Calculated properties

formula  space group  system  theory  remark  result
hexagonal AlB₅N₆  P6̄2m  -  GFN1-xTB (tight binding)  doubtful  orientationally averaged effective hole mass (harmonic average) 1.473 mₑ
trigonal BInNP  P3m1  -  rev-vdW-DF2  -  formation energy -0.1 eV per atom
tetragonal GdNaO₂  I4₁/amd  +1% (001) biaxial strain  r2SCAN  -  largest on-site spin moment 6.866 μB
CsRbGa6  Cm  +1.8% shear strain between [010] and [100]  PBE0@PBE  doubtful: the k-points may have missed a band edge, or a crossing of bands  theoretical energy band gap 1.1 eV